crystal, system, theory, remark, longest Ru–C bond in the adsorbed species [Å], maximum C-C bond length within the adsorbate [Å]
RuCp2 adsorbed on Ru(0001) precovered with 10.1 O per nm², A = 1.59 nm², rev-vdW-DF2, "includes a transfer of charge that depends on the cell, and is probably overstated", 2.21, 1.44